Crystal	Space group	Theory	Formation enthalpy [eV atom⁻¹]
O9SbTa3	Pnma	r²SCAN	-2.73
As2La2Pd8Si3	Cmce	r²SCAN	-0.85
CaRhPd6	P63/mmc	r²SCAN	-0.23
Ag32BiN15O16S8	P1	r²SCANh	-0.03
NiAgCd2	Fm-3m	r²SCAN	0.06
AgNb3	Pm-3n	r²SCAN	0.20
AgCuS4Sb2	Pmc21	r²SCAN+D4	-0.29
KNOTi	I212121	r²SCAN	-2.00
BeGa4Ir6Zn	P4mm	r²SCAN	-0.46
CrNaO4Ti	P21/m	r²SCAN	-2.73
Dy6Ni17Si6	Fm-3m	r²SCAN	-0.60
C3In2N6	C2/m	r²SCAN	-0.02
AsHf15O32	P1	r²SCAN	-3.62
L12 CrPt3	Pm-3m	r²SCAN	-0.34
Mg10Ni5O21Sc4	C2/c	r²SCAN+U	-2.78
Br6Rb2U	P21/c	r²SCAN+U	-1.86
As2Pb3S8	R-3c	r²SCAN	-0.37
Cs2Nb7O18	P-3m1	r²SCAN	-2.87
ScInTeO6	P321	r²SCAN	-2.14
delafossite CuO2Sc	R-3m	HSE	-2.53
Co2ScO2(BO3)	Pbam	r²SCAN	-2.30
CoSbAs	P21/c	r²SCAN+rVV10	-0.24
BMn8Pt7	I4/mmm	r²SCAN	-0.52
O6SiTh2	C2/c	r²SCAN	-3.74